The reaction Si-C + CH3OH → Si-OCH3 + H-C of one molecule with one Si-C bond in hydrogenated amorphous silicon-carbon alloy (a-SiC:H) with 42 at.% H (model composition Si₄₀C₄₄H₆₀) (at one 1.86 Å bond picked as typical, with the attacked Si bonded to 1 H and 3 C, and the leaving C to 4 Si at angles of 95°, 104° and 109° to the bond, with the molecule beside it, before it reacts) was studied in r2SCAN+rVV10 (remark: the glass is a bond-switching model), where its distance from the attacked Si to the leaving C equals 1.86 Å, its distance from the attacked Si to the molecule's O equals 5.42 Å, its distance from the molecule's O to the transferred H equals 0.97 Å and its distance from the leaving C to the transferred H equals 6.28 Å.